Computed values

Compound & Case & Functional & Remark & ΔG⦵ at 25 °C [kJ/mol] \\
\hline
aqueous conversion of [Hf(H3SiO4)(OH)2(H2O)3]⁺ (distorted octahedral, singlet, ligand bound by 1 O, protonated at O ×3) to [Hf(H3SiO4)(OH)2(H2O)4]⁺ (pentagonal bipyramidal, singlet, ligand bound by 1 O, protonated at O ×3) & balanced by liquid water; ligand, in any protonation state: silicate & LC-ωPBE-D3(BJ)/SMD//B3LYP-D4 with no outer waters & not checked against measurements & 25.3 \\